Calculated properties

With HSE06, we obtain for O_i near the a-Al2O3/a-InGa3Zn2O8 interface (within amorphous InGa3Zn2O8, 1.6 Å off interface 2, attached to 1 O in charge state q = +2, to 2 Ga and 1 Zn in charge state q = -2) (remark: one site in one model; a metastable level; includes a wider rearrangement of the stack; this method missed its lab check) an E(-1/-2) − EV, with EV of amorphous InGa3Zn2O8 of 1.26 eV, a conduction band minimum of amorphous InGa3Zn2O8 minus the (-1/-2) charge transition level of 1.60 eV, an E(-1/-2) − EV, with EV of amorphous Al2O3 of 0.87 eV and a conduction band minimum of amorphous Al2O3 minus the (-1/-2) charge transition level of 4.57 eV.
With HISS, we obtain for a V_Ga + 2H complex near the amorphous HfO2/amorphous InGa3Zn2O8 interface (3.0 Å from interface 1 on the amorphous InGa3Zn2O8 side) (remark: one site in one model; a metastable level in HSE06; the passivant doesn't stay bonded at the defect; includes a wider rearrangement of the stack; an unsure charge correction; the same calculation in HSE06 missed its lab check) an E(+2/+1) − EV, with EV of amorphous InGa3Zn2O8 of 2.68 eV.